Formula; System; Method; Remark; Result
Cu2O(100) with 5.6×10¹⁴ cm⁻² bridging OH (copper native oxide model); "reaction BuSH → SBu* + H* (by S-H scission; BuSH = butanethiol), lateral cell area: 1.43 nm²"; rev-vdW-DF2//r2SCAN+rVV10; not checked against measurements; E(adsorbed products) − E(separated reactants), with the surface annealed -1.54 eV
amorphous HfO2 with 6.7 OH per nm²; reaction O-H* + MoOF4 → O-MoF4(OH)*, 1.19 nm² cell; optB88-vdW//r2SCAN+rVV10; "not checked against measurements; one patch of a glass that a learned potential made; other bonds change too"; reaction energy to the adsorbed products, relative to the separated reactants -1.07 eV
reaction Me-amd* → CH3CNCH3* + CH3N* on Si-terminated IrSi(011) (axes b < a < c); Me-amd: N,N'-dimethylacetamidinate; rev-vdW-DF2; not checked against measurements; reaction energy at infinite separation of the adsorbed species 0.52 eV
elementary step CHCCHCHC* → CCHCHC* + CH* over the Si termination of C49-TiSi2(021) indexed with a < c < b; -; rev-vdW-DF2; not checked against measurements; reaction energy at infinite separation of the adsorbed species -0.07 eV
hydroxylated m-ZrO2(-111) with 4.5 bridging OH/nm²; reaction O-H* + SiMe3(NMe2) → O-SiMe3* + HNMe2 (SiMe3(NMe2) = (dimethylamino)trimethylsilane), lateral cell area: 1.33 nm²; ωB97M-V//r2SCAN+rVV10; not checked against measurements; "reaction energy to the adsorbed products, relative to the separated reactants -1.54 eV; E(separated products) − E(separated reactants) -1.05 eV; desorption energy of the gaseous by-product 0.49 eV"
Si(100)-2×1:H, with a single H on every dimer atom; reaction Si-H* + SnCl4 → Si-SnCl3* + HCl, lateral cell area: 1.18 nm²; rev-vdW-DF2//r2SCAN+rVV10; not checked against measurements; E(separated products) − E(separated reactants) -0.39 eV
the reaction Al(C2H5)3F* → Al(C2H5)2F* + C2H5* on Al/Rh-terminated RhAl(110); -; rev-vdW-DF2; "this method puts whole depositions too far uphill; a bond is so stretched that an adsorbate may be little more than its pieces"; reaction energy at infinite separation of the adsorbed species -0.44 eV
WOBr* → WBr* + O* on W(110); -; RPBE//rev-vdW-DF2; this method puts whole depositions too far uphill; reaction energy at infinite separation of the adsorbed species -0.02 eV
elementary step CH3C(O)O* + O* → CH2C(O)O* + OH* on Rh(211); -; rev-vdW-DF2; not checked against measurements; reaction energy at infinite separation of the adsorbed species 0.20 eV
bare Ru(0001) slab; "reaction Ru(EtCp)2 → C14H17Ru* + H* (by C-H scission; Ru(EtCp)2 = bis(ethylcyclopentadienyl)ruthenium) at a full inhibitor layer of (dimethylamino)trimethylsilane (bound by SiMe3(NMe2) → SiC5H14N* + ½ H2; 1.9 per nm²), less one molecule per cell,, lateral cell area: 1.57 nm²"; rev-vdW-DF2//r2SCAN+rVV10; not checked against measurements; reaction energy to the adsorbed products, relative to the separated reactants -0.99 eV
reaction MoH2(cyclo[CCHCHCHCH])(Cp)* → MoH2(Cp)* + cyclo[CCHCHCHCH]* on Si-terminated tetragonal MoSi2(112); -; RPBE//rev-vdW-DF2; this method puts whole depositions too far uphill; reaction energy at infinite separation of the adsorbed species -0.43 eV
Si(CH3)(CHCH2)(a) → SiCHCH2(a) + CH3(a), θ-CuAl2(001), Al termination; -; RPBE//rev-vdW-DF2; not checked against measurements; reaction energy at infinite separation of the adsorbed species 0.51 eV
SiCl(a) → Cl(a) + Si(a) dissociation step on the Mo(111) facet; -; RPBE//rev-vdW-DF2; not checked against measurements; reaction energy at infinite separation of the adsorbed species -1.08 eV
elementary step CH2CH* + * → C2H2* + H* on Al3Ti(110) with Al termination; -; rev-vdW-DF2; not checked against measurements; reaction energy at infinite separation of the adsorbed species -0.06 eV
a-SiCN:H with 39 at.% H (modeled as Si36N22C28H54); reaction Si-C + HCl → Si-Cl + H-C of one molecule with one Si-C bond, at one 1.89 Å bond picked for a low transition state and for a low product, with the attacked Si bonded to 1 H, 1 N and 2 C, and the leaving C to 1 H and 3 Si at angles of 90°, 110° and 146° to the bond; r2SCAN on r2SCAN+rVV10 geometries; "the same calculation in r2SCAN+rVV10 missed its lab check on reaction energies; the glass is a bond-switching model"; energy of reaction from the separated gas molecule and glass, negative when energetically favored -1.91 eV
elementary step NH3* + Cl* → NH2* + HCl* on Co(0001); -; rev-vdW-DF2; not checked against measurements; reaction energy at infinite separation of the adsorbed species 1.76 eV
α-cristobalite SiO2(101) with 4.9 single silanols per nm²; "etch step (*O)2HfF2 + H2O(g) → (*O)HfF2(OH) + *OH (H2O breaking the Hf-O back bond; once the site has reacted with 1 HF; Hf in place of the reacting Si atom; the site also has a dative bond to *OH), 1.63 nm² cell"; HSE06-D3(BJ)//r2SCAN+rVV10; "not checked against measurements; other bonds change too"; relative energy of the product at the best site found (separated reactants as zero) -0.16 eV
amorphous Al2O3 surface with an OH density of 7.2 nm⁻²; "reaction O-[C4H12NSi]* + MoF6 → O-MoF5* + [C4H12NSi]F at a full inhibitor layer of bis(dimethylamino)dimethylsilane (bound by SiMe2(NMe2)2 + H* → SiC4H12N* + C2H7N; 1.8 per nm²), lateral cell area: 1.11 nm²"; rev-vdW-DF2//r2SCAN+rVV10; "not checked against measurements; one patch of a glass that a learned potential made; the slab has a lower form"; "reaction energy to the adsorbed products, relative to the separated reactants -1.23 eV; E(separated products) − E(separated reactants) -0.62 eV"
dissociation of adsorbed NO into adsorbed N and O on Si-terminated Mo3Si(110); -; RPBE//rev-vdW-DF2; not checked against measurements; reaction energy at infinite separation of the adsorbed species -1.65 eV
I atom transfer from adsorbed WOI2 to the Si-terminated (112) surface of tetragonal WSi2, leaving WOI*; -; RPBE//rev-vdW-DF2; "this method puts whole depositions too far uphill; the surface itself rearranges"; reaction energy at infinite separation of the adsorbed species -0.96 eV
bare TiN(100); "reaction Mo(cht)(CO)3 → C10H7MoO3* + H* (by C-H scission, on the surface's metal atoms; Mo(cht)(CO)3 = tricarbonyl(cycloheptatriene)molybdenum), 1.16 nm² cell"; optB88-vdW//r2SCAN+rVV10; not checked against measurements; reaction energy to the adsorbed products, relative to the separated reactants -0.90 eV
elementary step CH3N(C)CH2CN(CH3)CH3* + O* → CH3N(C)CH2CN(CH2)CH3* + OH* on Ni(111); -; optB88-vdW//rev-vdW-DF2; not checked against measurements; reaction energy at infinite separation of the adsorbed species 0.18 eV
hydrogen-free silicon oxycarbide glass with 9 atomic percent carbon (simulated as Si42C10O64); reaction Si-C + H2O → Si-OH + H-C of one molecule with one Si-C bond, for cleavage of one typical Si–C bond of length 1.89 Å, Si center bound to 2 O and 2 C, departing C bound to 4 Si, angles at C of 84°, 103° and 112° to the bond; rev-vdW-DF2 on r2SCAN+rVV10 geometries; "the same calculation in r2SCAN+rVV10 missed its lab check on reaction energies; the glass is a bond-switching model"; energy of reaction from the separated gas molecule and glass, negative when energetically favored -0.12 eV
otherwise H-passivated Ge(001)-(2×1) surface with the first atom dimerized with a single B atom; reaction Cl* + H* → HCl(g) (recombinative desorption) at neighbouring atoms of two dimers in one row (Ge-Cl and Ge-H), B without H, 2.56 nm² supercell; r2SCAN+rVV10; not checked against measurements; ΔE to the non-interacting products (reaction energy) 2.22 eV
the reaction RuH2(PF3)2* → RuH2(PF3)* + PF3* on Al-terminated RuAl(100); -; optB88-vdW//rev-vdW-DF2; "this method puts whole depositions too far uphill; an adsorbate has partly split"; reaction energy at infinite separation of the adsorbed species 0.08 eV
transfer of one H atom from adsorbed Cp to the Ir(211) surface to leave adsorbed cyclo[CCHCHCHCH]; -; rev-vdW-DF2; not checked against measurements; reaction energy at infinite separation of the adsorbed species 0.11 eV
dissociation of adsorbed AlH(CH3)2 into adsorbed Al(CH3)2 and H on Al/Ni-terminated NiAl(110) with 12.8 preadsorbed Al atoms per nm²; simulation cell of 0.94 nm² in the surface plane; r2SCAN+rVV10//rev-vdW-DF2; "this method puts whole depositions too far uphill; an adsorbed state may be short-lived"; reaction energy at infinite separation of the adsorbed species 0.21 eV
reaction Cu(hfac)* → Cu(CF3C(O)CC(CF3)O)* + H* on Cu(111); hfac: hexafluoroacetylacetonate; RPBE//rev-vdW-DF2; this method puts whole depositions too far uphill; reaction energy at infinite separation of the adsorbed species 1.60 eV
β-Si3N4(0001) with a mixed termination of Si-H at 6.0 nm⁻² and NH at 6.0 nm⁻²; "reaction BuSH → SBu* + H* (by S-H scission, opening one of the surface's Si-N bonds; BuSH = butanethiol), lateral cell area: 1.50 nm²"; ωB97M-V//r2SCAN+rVV10; not checked against measurements; reaction energy to the adsorbed products, relative to the separated reactants 0.49 eV
AlHBr* → AlH* + Br* on Al/Sc-terminated Al3Sc(111); -; optB88-vdW//rev-vdW-DF2; this method puts whole depositions too far uphill; reaction energy at infinite separation of the adsorbed species -0.02 eV
amorphous Ta2O5 with 4.7 OH per nm²; "reaction O-[C5H13O2Si]* + Hf(NMe2)4 → O-Hf(NMe2)3* + [C5H13O2Si]NMe2 (Hf(NMe2)4 = tetrakis(dimethylamido)hafnium) at a full inhibitor layer of trimethoxy(propyl)silane (bound by Si(nPr)(OMe)3 + H* → SiC5H13O2* + CH4O; 1.6 per nm²), 1.27 nm² cell"; HSE06-D3(BJ)//r2SCAN+rVV10; "not checked against measurements; one patch of a glass that a learned potential made; other bonds change too; the separated products may be too high; the slab has a lower form"; E(separated products) − E(separated reactants) 0.05 eV
the reaction SiHI* → SiH* + I* on Ni/Si-terminated NiSi(010) (axes b < a < c); -; RPBE//rev-vdW-DF2; not checked against measurements; reaction energy at infinite separation of the adsorbed species -0.31 eV